Calculated properties

With r2SCAN on r2SCAN+rVV10 geometries, we obtain for the adsorbed product of the step MeOH → OMe* + H* (MeOH dissociates at a bond to H) on pristine InAs (110) facet (coverage 0.64 per nm²) (remark: the product may have lower forms) an E_vac(with adsorbate) − E_vac(without adsorbate) of 0.02 eV.